DFT results

PBE gives tetragonal Mg₂CdHg₂Te₅ [I4̄m2] a computed band gap E_g of 0.65 eV.
rev-vdW-DF2 predicts that monoclinic Ni₃GeO₄ [Cm] (-2% uniaxial strain along [001]) has an atomic volume of 9.8 Å³ per atom.